[HSE06 on r2SCAN geometries] a-In-Zn-O (cation ratio In:Zn = 1:2), In atom (bonded to 6 O; 3.81 Å from the defect) at an O vacancy holding two H (charge 0; as two H on metals; the missing O was bonded to 2 In and 2 Zn; nearest metals Zn at 1.9 Å, In at 2.4 Å, Zn at 2.6 Å, In at 2.8 Å and Zn at 3.0 Å) (remark: such values missed their lab check, which had only other elements; a learned potential made the glass; the sign means little, as η is near 1): C_Q (e²qQ/h) of ¹¹⁵In = -191 MHz